La3Al3N2O6 in Cm, No. 8, under uniaxial strain of +2.4% in the [001] direction by DFT (PBEsol) => strain energy Es 4.172 meV/atom, applied uniaxial stress (σ > 0 for tension) 3.854 GPa
cadmium aluminum tin oxide (CdAl2SnO6) in P-6m2, No. 187 by DFT (r2SCAN) => computed band gap Eg 0.0 eV